Simulation summary

At the AM05 level, the neutral Ni self-interstitial (Ni_i) in WCo4NiSi9 (R3m) (45-atom cell) shows a DOS within ~0.4 eV of E_F of 0.330 states/eV per atom.
At the HSE06 hybrid DFT level, W6PtAl (Pm-3) shows a DOS within ~0.4 eV of E_F of 0.294 states/eV per atom.
At the TASK level, Ca2Mg2CuSe5 (Imm2) shows a DOS within ~0.4 eV of E_F of 0.375 states/eV per atom.
According to DFT (PBEsol), RuAg6Pd2 (Immm) has a DOS within ~0.4 eV of E_F of 0.708 states/eV per atom, a spin polarisation of the electronic states near the Fermi level of -41.69 % and a largest local spin magnetic moment μ_spin of 1.466 μB.
At the HSE06 hybrid DFT level, In2GeO (Fdd2) (remark: doubtful: the average over energy may be far from the value at the Fermi level itself, and can even change the other way) shows a DOS within ~0.4 eV of E_F of 0.097 states/eV per atom.
At the HSE06 hybrid DFT level, a neutral N-site vacancy (V_N) (site 1 of 4) in TaNb2N3 (P-3m1) (48-atom cell) shows a DOS within ~0.4 eV of E_F of 0.176 states/eV per atom.
According to r2SCAN meta-GGA, Mn at the Mo position (Mn_Mo) in MoAl5 (P6_322) (1 in 6) has a DOS within ~0.4 eV of E_F of 0.208 states/eV per atom.
According to r²SCAN+SOC, As at the Te position (As_Te) (site 1 of 3) in Sc4STe5 (P-1) (1 in 15) has a DOS within ~0.4 eV of E_F of 0.234 states/eV per atom.
At the SG4 level, Pd3Cu5 (Cmmm) shows a DOS within ~0.4 eV of E_F of 0.570 states/eV per atom.
According to HISS, HfPdCuGa (F-43m) has a DOS within ~0.4 eV of E_F of 0.249 states/eV per atom.
According to HSE06 hybrid DFT, CaLa2SnN (P2/m) has a DOS within ~0.4 eV of E_F of 0.363 states/eV per atom.
At the r²SCAN+rVV10 level, SrNi2Si2N (I4/mmm) shows a DOS within ~0.4 eV of E_F of 0.339 states/eV per atom.
According to DFT-LDA, AgCu2Zn3 (P4/mmm) has a DOS within ~0.4 eV of E_F of 0.230 states/eV per atom.
At the DFT-LDA level, Cd at the In position (Cd_In) (site 1 of 2) in In2Al4N3P3 (P1) (1 in 4) shows a DOS within ~0.4 eV of E_F of 0.142 states/eV per atom.
According to DFT-LDA, Ta at the Y position (Ta_Y) in Y3AlO (Pm-3m) (1 in 24) has a DOS within ~0.4 eV of E_F of 0.570 states/eV per atom.
According to r2SCAN meta-GGA, LaCu3Ge2 (P6_3/mmc) has a DOS within ~0.4 eV of E_F of 0.376 states/eV per atom.
At the PBEsol+SOC level, Si at the In position (Si_In) in rock-salt InAs (Fm-3m) (25% Si) shows a DOS within ~0.4 eV of E_F of 0.441 states/eV per atom.
At the rSCAN level, Hf3Cu4Si2 (P-62m) shows a DOS within ~0.4 eV of E_F of 0.315 states/eV per atom.
At the HSE06 hybrid DFT level, Mg6RhPt (C2/m) shows a DOS within ~0.4 eV of E_F of 0.273 states/eV per atom.
According to HSE06 hybrid DFT, a neutral Ba interstitial in Ba2Mg4GaSn3 (P-4m2) (30-atom cell) has a DOS within ~0.4 eV of E_F of 0.216 states/eV per atom.
At the DFT (PBEsol) level, the neutral Ca self-interstitial (Ca_i) in SrCa2Ag9 (C2/m) (36-atom cell) shows a DOS within ~0.4 eV of E_F of 0.459 states/eV per atom.
At the vdW-DF3-opt1 level, La substituting for Y in YNi3Si2 (P63/mmc) (25% La) shows a DOS within ~0.4 eV of E_F of 0.594 states/eV per atom.
At the DFT (PBEsol) level, Pb at the In position (Pb_In) (next to 2 Hg and 4 Te) in In2HgTe2 (P-1) (1 in 12) shows a DOS within ~0.4 eV of E_F of 0.354 states/eV per atom.
At the rev-vdW-DF2 level, Zr at the vanadium position (Zr_V) in 1T-VSe2 (1 in 9) (remark: not the ground state; doubtful) shows a DOS within ~0.4 eV of E_F of 0.653 states/eV per atom.
At the r2SCAN meta-GGA level, Hf2Ir6B (Fm-3m) shows a DOS within ~0.4 eV of E_F of 0.351 states/eV per atom.
According to DFT (PBEsol), a neutral In vacancy in MgIr2In (Fm-3m) (32-atom cell) has a DOS within ~0.4 eV of E_F of 0.646 states/eV per atom.
According to BEEF-vdW, Sc9Hf6As2N10 (Cm) (close pair) has a DOS within ~0.4 eV of E_F of 0.343 states/eV per atom.
At the vdW-DF3-opt1 level, the neutral Sb self-interstitial (Sb_i) in Ba6RhSb2 (P31m) (27-atom cell) shows a DOS within ~0.4 eV of E_F of 0.714 states/eV per atom.
At the optB88-vdW level, a neutral Sn vacancy (12-fold site) in LaRhSn5 (P4/mmm) (28-atom cell) shows a DOS within ~0.4 eV of E_F of 0.486 states/eV per atom.
According to DFT-LDA, I substituting for S in 1T-TaS2 (P-3m1) (25% I) has a DOS within ~0.4 eV of E_F of 0.485 states/eV per atom.
According to r²SCAN+D3(BJ), Hf4SnSe8Te2 (P3m1) has a DOS within ~0.4 eV of E_F of 0.121 states/eV per atom.
According to BEEF-vdW, Y2Sc3SiTe5 (C2/m) has a DOS within ~0.4 eV of E_F of 0.319 states/eV per atom.